monoclinic ZrO2 [P21/c], Al on Zr's site next to Si on Zr's site, charge 0, spin 1/2, about C1 symmetry, nucleus: O with 1 O at 2.12 Å and 3 Zr at 2.16 to 2.22 Å, with the most spin / DD-PBE0 on HSE06 geometries (remark: a lower, rearranged state exists) / isotropic ¹⁷O HFCC: -77.9 MHz / axial component of the ¹⁷O hyperfine tensor, (A∥ − A_iso)/2: -89.9 MHz / oxygen-17 quadrupole coupling constant (QCC): -7.98 MHz / ∫(ρ↑ − ρ↓) dV over the atom's Voronoi cell: 0.559 electrons
ferroelectric orthorhombic HfO2, defect pair of a Ti-on-Hf substitution and a Zr-on-Hf substitution (Ti_Hf–Zr_Hf), charge -1, spin 1/2, about C1 symmetry, nucleus: O with 1 Ti at 2.03 Å, 1 Hf at 2.11 Å and 1 Zr at 2.11 Å, 2.03 Å from the atom with the most spin / r2SCAN on HSE06 geometries (remark: the electron may be partly the host's own; in a test radical the isotropic part was over 25% off the all-electron value) / isotropic ¹⁷O HFCC: 3.36 MHz / axial component of the ¹⁷O hyperfine tensor, (A∥ − A_iso)/2: -1.34 MHz
beta-Ga2O3 [#12], Ca-on-Ga substitution (Ca_Ga), charge +1, spin 1, on the Ga site with 6 O at a mean 2.00 Å, about C1 symmetry, nucleus: O with 2 Ga at 1.88 Å and 1 Ca at 2.24 Å, 3.45 Å from the atom with the most spin / hybrid DFT (HSE06) / isotropic ¹⁷O HFCC: -40.2 MHz / axial component of the ¹⁷O hyperfine tensor, (A∥ − A_iso)/2: -45.3 MHz / oxygen-17 quadrupole coupling constant (QCC): -7.66 MHz / EFG asymmetry parameter η: 0.77 / ∫(ρ↑ − ρ↓) dV over the atom's Voronoi cell: 0.569 electrons / N_s↑ − N_s↓ in the atom's PAW sphere: 0.014 electrons
MgO [Fm-3m], F on O's site next to Ti on Mg's site, charge +1, spin 1, about C4v symmetry, nucleus: O with 5 Mg at 2.09 to 2.14 Å and 1 Ti at 2.13 Å, 2.13 Å from the atom with the most spin, mean of 4 alike / PBEsol on HSE06 geometries / isotropic ¹⁷O HFCC: 1.48 MHz / axial component of the ¹⁷O hyperfine tensor, (A∥ − A_iso)/2: -2.38 MHz / oxygen-17 quadrupole coupling constant (QCC): 0.50 MHz / ∫(ρ↑ − ρ↓) dV over the atom's Voronoi cell: 0.039 electrons
alpha-quartz SiO2, defect pair of a Ga-on-Si substitution and Na in an interstitial position (Ga_Si–Na_i), charge +1, spin 1/2, about C1 symmetry, nucleus: O with 2 Si at 1.59 to 1.62 Å, 2.61 Å from the atom with the most spin / DD-PBE0 on HSE06 geometries (remark: HSE06, which gave the structure, may spread the hole too far) / isotropic ¹⁷O HFCC: -1.36 MHz / axial component of the ¹⁷O hyperfine tensor, (A∥ − A_iso)/2: -3.81 MHz / oxygen-17 quadrupole coupling constant (QCC): -5.38 MHz / ∫(ρ↑ − ρ↓) dV over the atom's Voronoi cell: 0.017 electrons
A-type La2O3, defect pair of a Hf-on-La substitution and an O-site vacancy (Hf_La–V_O), charge -2, spin 3/2, on the O site with 4 La at a mean 2.39 Å, about C3v symmetry, nucleus: O with 1 Hf at 2.02 Å and 3 La at 2.43 to 2.67 Å, 2.67 Å from the atom with the most spin, mean of 3 alike / hybrid DFT (HSE06) (remark: the ground state is unsure) / isotropic ¹⁷O HFCC: -1.77 MHz / axial component of the ¹⁷O hyperfine tensor, (A∥ − A_iso)/2: -1.16 MHz / oxygen-17 quadrupole coupling constant (QCC): -1.45 MHz / EFG asymmetry parameter η: 0.52 / ∫(ρ↑ − ρ↓) dV over the atom's Voronoi cell: 0.107 electrons / N_s↑ − N_s↓ in the atom's PAW sphere: 0.001 electrons
alpha-Al2O3 [R-3c], Hf on Al's site next to N on O's site, charge -1, spin 1/2, about C1 symmetry, nucleus: O with 3 Al at 1.81 to 2.05 Å and 1 Hf at 2.21 Å, 2.21 Å from the atom with the most spin / r2SCAN on HSE06 geometries (remark: in a test radical the isotropic part was over 25% off the all-electron value) / isotropic ¹⁷O HFCC: -19.2 MHz / axial component of the ¹⁷O hyperfine tensor, (A∥ − A_iso)/2: -3.69 MHz
HfSiO4 [#141], defect pair of a La-on-Hf substitution and an O-site vacancy (La_Hf–V_O), charge -2, spin 1/2, about Cs symmetry, nucleus: O with 1 Si at 1.60 Å, 1 Hf at 2.06 Å and 1 La at 2.62 Å, 4.63 Å from the atom with the most spin / DD-PBE0 on HSE06 geometries / isotropic ¹⁷O HFCC: -7.41 MHz / axial component of the ¹⁷O hyperfine tensor, (A∥ − A_iso)/2: -0.80 MHz / oxygen-17 quadrupole coupling constant (QCC): -3.59 MHz / ∫(ρ↑ − ρ↓) dV over the atom's Voronoi cell: 0.007 electrons
ordered Hf0.5Zr0.5O2 [#7], defect pair of a Si-on-Hf substitution and an O-site vacancy (Si_Hf–V_O), polar orthorhombic phase, Hf and Zr in alternate (001) planes, charge +1, spin 1/2, on the O site with 2 Hf and 2 Zr at a mean 2.19 Å, about C1 symmetry, nucleus: O with 2 Hf at 2.14 to 2.20 Å and 2 Zr at 2.15 to 2.26 Å, 2.2 Å from the atom with the most spin / r2SCAN on HSE06 geometries (remark: this charge is never the stable one; in a test radical the isotropic part was over 25% off the all-electron value) / isotropic ¹⁷O HFCC: -14.5 MHz / axial component of the ¹⁷O hyperfine tensor, (A∥ − A_iso)/2: -3.97 MHz
zircon (ZrSiO4), defect pair of a F-on-O substitution and an Y-on-Zr substitution (F_O–Y_Zr), charge +1, spin 1/2, about C1 symmetry, nucleus: O with 1 Si at 1.67 Å, 1 Zr at 2.20 Å and 1 Y at 2.62 Å, with the most spin / PBEsol on HSE06 geometries / isotropic ¹⁷O HFCC: -23.1 MHz / axial component of the ¹⁷O hyperfine tensor, (A∥ − A_iso)/2: -50.8 MHz / oxygen-17 quadrupole coupling constant (QCC): -4.41 MHz / ∫(ρ↑ − ρ↓) dV over the atom's Voronoi cell: 0.336 electrons
sinoite (Si2N2O), defect pair of N on the O site and O on the N site (N_O–O_N), charge +1, spin 1/2, about C1 symmetry, nucleus: O with 3 Si at 1.77 to 1.79 Å, part of the defect, 2.86 Å from the atom with the most spin / PBEsol on HSE06 geometries / isotropic ¹⁷O HFCC: 3.38 MHz / axial component of the ¹⁷O hyperfine tensor, (A∥ − A_iso)/2: -0.10 MHz / oxygen-17 quadrupole coupling constant (QCC): 6.21 MHz / ∫(ρ↑ − ρ↓) dV over the atom's Voronoi cell: -0.002 electrons
tetragonal SrTiO3 [I4/mcm], Pt on Ti's site, charge -1, spin 1/2, about C1 symmetry, nucleus: O with 1 Ti at 1.92 Å, 1 Pt at 2.00 Å and 4 Sr at 2.63 to 2.90 Å, 2.0 Å from the atom with the most spin / r2SCAN on HSE06 geometries (remark: some of the distortion may be the host's own; in a test radical the isotropic part was over 25% off the all-electron value) / isotropic ¹⁷O HFCC: -13.3 MHz / axial component of the ¹⁷O hyperfine tensor, (A∥ − A_iso)/2: -2.16 MHz
alpha-quartz GeO2 [P3121], N on O's site next to N on O's site, charge -1, spin 1/2, about C1 symmetry, nucleus: O with 2 Ge at 1.74 to 1.76 Å, 2.88 Å from the atom with the most spin / r2SCAN on HSE06 geometries (remark: this charge is never the stable one; in a test radical the isotropic part was over 25% off the all-electron value) / isotropic ¹⁷O HFCC: -4.83 MHz / axial component of the ¹⁷O hyperfine tensor, (A∥ − A_iso)/2: -1.18 MHz